Calculated properties

spinel Al2HgSe4 | DFT-HSE06 | calculated smallest valence-to-conduction band separation at the same k-point 1.42 eV | density 5.91 g/cm³ | energy above the convex hull of competing phases 41 meV per atom [observed: density 6.06 g/cm³ (spinel, metastable high-pressure phase, X-ray density)]
RhBi2 (C2/m) | r²SCAN+rVV10 | magnetic moment 0.00 μB/atom
InTlLa6 (Fm-3m) | r²SCAN+rVV10 | density 7.49 g/cm³ | energy above the convex hull of competing phases 2 meV per atom | cohesive energy (E_coh) 4.16 eV per atom | D(E_F) 1.19 per eV per atom
Ir2RaSi2 (I4/mmm) | phonons alone in r²SCAN, at 300 K | electron mean free path λ at 300 K (r2SCAN) 13.8 nm
TeSe2 (C2) | r²SCAN, averaged at 300 K | mean hole effective mass m_h* 0.39 m_e
Nb4Hg2O5 (P4/mmm) | linear response in r²SCAN | electron-phonon mass enhancement parameter λ at the r2SCAN level 0.70
Al2MgTe4 (Fd-3m) | r²SCAN+rVV10 (remark: without LO-TO splitting) | top zone-centre optical mode 318 cm-1
bromine nitrate (NO3Br) (P2_1) | r²SCAN+D4 | calculated E_gap 2.75 eV
Na3Al3B4O12 (F-43c) | DFT-r2SCAN | magnetic moment 0.00 μB/atom
Sc2Dy2S5 (C2/m) | DFT-r2SCAN | photon-energy span of the optically clear window above the lowest-lying plasmon mode 0.06 eV | spectral bandwidth of optical hyperbolicity 0.00 eV | C* (CIE L*C*h) 20 | CIE 1976 lightness (L*) 35 | CIE a* 6 | CIELAB b* -19
ScRb3OF4 (Immm) | DFT-r2SCAN | formation energy -3.25 eV per atom
Ir3Y5 (P6_3/mcm) | DFT-r2SCAN | formation energy -0.78 eV per atom
thorium monoselenide (ThSe) (Fm-3m) | PBEsol with the coupling to phonons | electronic heat capacity coefficient γ_el 4.45 mJ/(mol K²)
SnB2O3F2 (P31m) | r²SCAN, static, by perturbation theory | static Kurtz–Perry coefficient d_KP 1.22 pm/V | maximum static nonlinear optical coefficient d over all directions for parallel polarisations 1.72 pm/V
RuLaB4 (Cmmm) | DFT-r2SCAN | formation energy -0.52 eV per atom
SnTi2BaO6 (R3m) | DFT-r2SCAN | calculated Kane parameter E_p for the transition across the lowest direct bandgap 0.10 eV